DFT results

When tetragonal Au2ZnGeS4 (I-42m) is calculated with rev-vdW-DF2, the lowest zone-centre optic mode frequency (negative when imaginary) is -53.56 1/cm.
We ran r2SCAN meta-GGA on monoclinic Co2NiSi3P6 (C2) and found that its lowest zone-centre optic mode frequency (negative when imaginary) is 70.64 1/cm.
When cubic TiNi4Cu (F-43m) is calculated with r2SCAN meta-GGA, the lowest zone-centre optic mode frequency (negative when imaginary) is 85.76 1/cm.
We ran PET-MAD-S 1.6 (machine-learned potential) on tetragonal Ta3In (P4/mmm) (+2.4% biaxial strain in (100), no Poisson relaxation) and found that its lowest zone-centre optic mode frequency (negative when imaginary) is 100.3 1/cm.
When tetragonal ScGa4N5 (I-4m2) is calculated with DFT (PBEsol), the lowest zone-centre optic mode frequency (negative when imaginary) is 101.3 1/cm.
When orthorhombic CdZn7Se2Te6 (Pmm2) (+1.6% (010) biaxial strain) is calculated with DFT (PBEsol), the lowest zone-centre optic mode frequency (negative when imaginary) is 31.58 1/cm.
When InBi (P4/nmm) (+0.75% shear strain between [100] and [001]) is calculated with HSEsol, the lowest zone-centre optic mode frequency (negative when imaginary) is 42.76 1/cm.
When InGaAl2N4 (I-42m) (+2.4% biaxial strain in the (001) plane) is calculated with r2SCAN meta-GGA, the lowest zone-centre optic mode frequency (negative when imaginary) is 177.8 1/cm.
We ran DFT (PBEsol) on tetragonal In4Ga3AlSb8 (P-4m2) and found that its lowest zone-centre optic mode frequency (negative when imaginary) is 27.09 1/cm, its average lattice thermal conductivity at 300 K is 10.25 W/mK, its 300 K lattice thermal conductivity (LTC) transverse to the c axis is 11.31 W/mK, its κ_L along the c axis at 300 K is 8.138 W/mK and its κ_l,avg (300 K, no isotope scattering) is 10.33 W/mK.
We ran CHGNet 0.3.0 (machine-learned potential) on orthorhombic MnAlF5 (Immm) (+1.6% (100) biaxial strain) and found that its lowest zone-centre optic mode frequency (negative when imaginary) is 38.90 1/cm.
When 3R-TaS2 is calculated with r²SCAN+D3(BJ), the lowest zone-centre optic mode frequency (negative when imaginary) is 232.4 1/cm.
When monoclinic BaCa3Zn4Ge4 (C2/m) (ε_[001] = -2.4%, uniaxial) is calculated with PET-OMAD-S (machine-learned potential), the lowest zone-centre optic mode frequency (negative when imaginary) is 55.58 1/cm.
When pyrite-type SnO2 (Pa-3) (+2.25% shear strain between [110] and [001]) is calculated with DFT-LDA, the lowest zone-centre optic mode frequency (negative when imaginary) is 108.3 1/cm.
We ran PET-OMAD-S (machine-learned potential) on CrB-type YGe (+1.6% (001) biaxial strain) and found that its lowest zone-centre optic mode frequency (negative when imaginary) is 103.3 1/cm.
We ran r2SCAN meta-GGA on monoclinic In3AlP3Sb (Cm) (keeping the Ga3AlP3Sb lattice) and found that its lowest zone-centre optic mode frequency (negative when imaginary) is -28.41 1/cm.
We ran PET-MAD-S 1.6 (machine-learned potential) on orthorhombic KLi2F3 (Immm) (-0.8% (010) biaxial strain) and found that its lowest zone-centre optic mode frequency (negative when imaginary) is 138.3 1/cm.